When the (010) surface of NaNiO2 in Pmmn (11.3 Å film) is calculated with DFT-PBEsol, the work function is 4.0 eV.
When the point defect V_In⁰ (site 2 of 4) in In₄AlP₄Sb in Cm, #8 (simulation box of 30 atoms) is calculated with PBE0 (remark: doubtful), the net spin moment of the cell is 1 μB.
We ran r2SCAN+SOC on a SrRh₂Sn₂(101) slab in I4/mmm, #139 (4.1 Å thin film) and found that its work function is 4.5 eV.
We ran SevenNet-0 (machine-learned potential) on Sc₆PtS₂ in P-62m, #189 and found that its bulk modulus is 105 GPa.
When a Mo₃Cr(110) slab in P4/mmm, #123 (4.3 Å thin film) is calculated with vdW-DF3-opt2, the work function is 4.7 eV.
When InGa5Al4P6Sb4 in C2 is calculated with DFT-r2SCAN, the hole mass (harmonic mean over directions) is 0.219 m_e and the energy of mixing from In3Al2P3Sb2 and Ga3Al2P3Sb2 in the Imm2 structure is 0.436 meV/atom.
We ran DFT-HSE06 on the point defect Hᵢ⁰ in Ti₆TaAlC₄ in P-6m2, #187 (48-atom supercell, referenced to the pure elements) (remark: doubtful: it includes the strain energy of another functional's geometry) and found that its formation energy is -0.9 eV.
When Zn substituting for P (site 2 of 2) in CdP2 in Pna21 (1 in 16) is calculated with DFT-HSE06, the calculated widest gap near the Fermi level is 0.676 eV and the calculated gap between filled and empty levels is 0.000 eV. When undoped CdP2 (phase not stated) is measured, the band gap is 2.02 eV.
When a Rb₂Si₂Se₅(010) slab in C2/c, #15 (8.0 Å thin film) is calculated with DFT-r2SCAN (remark: doubtful: it includes the strain energy of another functional's geometry), the surface energy is 0.1 J/m².
When a Pt₂PdNi₆(100) slab in P4₂/mnm, #136 (3.8 Å thin film) is calculated with optPBE-vdW, the work function is 4.9 eV.
When Mg₂Sc₂Pd₅Pt₇ in I-42m, #121 is calculated with HSEsol, the volume is 15 Å³ per atom.
We ran WC on a Ga₂Ti₂O₇(010) slab in P2₁/c, #14 (9.8 Å thin film) and found that its calculated smallest direct gap is 2.564 eV.
We ran WC on Se substituting for N in CuPN2 in I-42d (1 in 20) (remark: doubtful) and found that its calculated widest gap near the Fermi level is 0.869 eV.
We ran DFT-PBEsol on CdZn₂S₂Se in R3m, #160 and found that its volume is 22 Å³ per atom.
We ran BEEF-vdW on an Au₃Ag₂In₂(100) slab in C2/m, #12 (11.8 Å thin film) and found that its work function is 4.5 eV.
When a PtPd₂Cu(001) slab in Cmcm, #63 (9.6 Å thin film) is calculated with DFT-r2SCAN, the work function is 5.2 eV.
When the point defect As_Ru in L12 NbRu₃ in Pm-3m, #221 (1-in-24 replacement) is calculated with DFT-PBEsol, the density of states within about 0.4 eV of the Fermi level is 0.998 states/eV per atom.
We ran DFT (LDA) on the point defect Cl_S (site 2 of 10) in CuZn₃InS₅ in P1, #1 (Cl doping level: 5%) (remark: doubtful: the moment doesn't fit the electron count, so bands are partly filled on this k-mesh) and found that its calculated widest gap near the Fermi level is 0.383 eV and its calculated gap between filled and empty levels is 0.000 eV.
We ran DFT-PBEsol on a (0001) slab of TaNb₂Co₉ (~12 Å thick, indexed on the ordered crystal's axes, outermost Co replaced by Pt) and found that its mean distance to the nearest neighbour is 2.472 Å, its height between the outermost atoms is 10.87 Å and its distance from a replaced site to the nearest atom of the rest of the film is 2.585 Å.
We ran DFT-r2SCAN on Zn substituting for Al (4-fold site) in BaPt2Al2 in Cmme (1 in 12) and found that its density of states within about 0.4 eV of the Fermi level is 0.510 states/eV per atom.
When MgAg₂SiTe₄ in I-42m, #121 is calculated with DFT-r2SCAN, the calculated widest gap near the Fermi level is 0.971 eV and the calculated gap between filled and empty levels is 0.971 eV.
We ran DFT-r2SCAN on a Zr₄PtCu(110) slab in P4/mmm, #123 (9.3 Å thin film) and found that its calculated band gap is 0.0 eV.
When Ta₂WMoN₄ in P2/m, #10 is calculated with DFT (LDA), the density of states within about 0.4 eV of the Fermi level is 0.393 states/eV per atom.
When the (10-10) surface of BaRh2Sn in P63/mmc (7.9 Å film) is calculated with DFT-PBEsol, the work function is 3.2 eV.